At the HSE06 on r²SCAN geometries level, an O atom (bonded to 3 In and 1 Zn; 3.21 Å from the defect) at an O vacancy (charge 0; the missing O was bonded to 2 In and 1 Zn; nearest metals In at 1.6 Å, In at 1.7 Å, Zn at 2.2 Å, Ga at 3.2 Å and Zn at 3.3 Å) in low-density a-InGaZnO4 model with ρ = 5.24 g·cm⁻³ (remark: such values missed their lab check; a learned potential made the glass) shows a ¹⁷O QCC (C_Q) of 2.36 MHz.
According to DFT (r2SCAN), an O atom (bonded to 4 In; 1.57 Å from the defect) at interstitial H (charge -1; as a hydroxyl; nearest metals In at 2.6 Å, In at 2.7 Å, In at 2.7 Å, In at 2.8 Å and In at 2.9 Å) in a-In–Ga–Zn–O with cation ratio In:Ga:Zn = 10:1:1 (remark: such values missed their lab check; a learned potential made the glass; it may ionize in a larger cell; metals trap two of the electrons, and in HSE06 such forms are almost never as stable as charge +1) has a ¹⁷O QCC (C_Q) of -2.72 MHz and an asymmetry parameter η of the electric field gradient tensor of 0.43.
At the DFT (r2SCAN) level, an O atom (bonded to 4 In; 3.77 Å from the defect) at interstitial H (charge +1; as a hydroxyl; nearest metals In at 2.4 Å, Ga at 2.7 Å, In at 2.7 Å, In at 2.8 Å and In at 2.9 Å) in non-crystalline In-Ga oxide of metal composition In:Ga = 3:1 (remark: such values missed their lab check; a learned potential made the glass) shows a ¹⁷O QCC (C_Q) of 1.54 MHz and an asymmetry parameter η of the electric field gradient tensor of 0.55.
According to LAK on r²SCAN geometries, an O atom (bonded to 2 In and 2 Zn; to 3 In and 1 Zn without the defect; 2.74 Å from the defect) at interstitial H (charge -1; as a hydroxyl; nearest metals Zn at 2.7 Å, In at 2.8 Å, In at 2.8 Å, In at 2.8 Å and Zn at 2.9 Å) in a-In–Ga–Zn–O with cation ratio In:Ga:Zn = 5:1:3 (remark: such values missed their lab check; a learned potential made the glass; it may ionize in a larger cell; metals trap two of the electrons, and in HSE06 such forms are almost never as stable as charge +1; includes a lasting rearrangement of the glass; the sign means little, as η is near 1) has a ¹⁷O QCC (C_Q) of 1.64 MHz.
At the HSE06 on r²SCAN geometries level, an O atom (bonded to 2 In and 2 Zn; 3.05 Å from the defect) at an O vacancy (charge 0; the missing O was bonded to 1 Ga and 3 Zn; nearest metals Ga at 1.4 Å, Zn at 1.7 Å, Zn at 2.0 Å, Zn at 2.2 Å and In at 2.9 Å) in a-In–Ga–Zn–O with cation ratio In:Ga:Zn = 1:1:2 (remark: such values missed their lab check; a learned potential made the glass) shows a ¹⁷O QCC (C_Q) of 1.93 MHz.
At the LAK on r²SCAN geometries level, an O atom (bonded to 2 In and 1 Ga; to 1 In and 2 Ga without the defect; 2.72 Å from the defect) at an O vacancy (charge +2; the missing O was bonded to 1 In and 2 Ga; nearest metals In at 2.1 Å, Ga at 2.2 Å, Ga at 2.3 Å, Ga at 2.7 Å and Ga at 3.2 Å) in non-crystalline In-Ga oxide of metal composition In:Ga = 1:1 (remark: such values missed their lab check; a learned potential made the glass; includes a lasting rearrangement of the glass) shows a ¹⁷O QCC (C_Q) of 5.41 MHz.
At the HSE06 on r²SCAN geometries level, an O atom (bonded to 3 In; 3.28 Å from the defect) at an O vacancy (charge +2; the missing O was bonded to 3 In and 1 Zn; nearest metals In at 2.1 Å, Zn at 2.1 Å, In at 2.3 Å, In at 2.7 Å and In at 3.3 Å) in amorphous In-Ga-Zn oxide (In:Ga:Zn = 2:1:2) (remark: such values missed their lab check; a learned potential made the glass) shows a ¹⁷O QCC (C_Q) of 6.35 MHz.
According to LAK on r²SCAN geometries, an O atom (bonded to 2 In and 2 Zn; 3.02 Å from the defect) at an O vacancy (charge +2; the missing O was bonded to 3 In and 1 Zn; nearest metals In at 2.4 Å, In at 2.5 Å, Zn at 2.7 Å, In at 2.9 Å and Zn at 3.1 Å) in a-In–Ga–Zn–O with cation ratio In:Ga:Zn = 5:1:6 (remark: such values missed their lab check; a learned potential made the glass) has a ¹⁷O QCC (C_Q) of -2.67 MHz.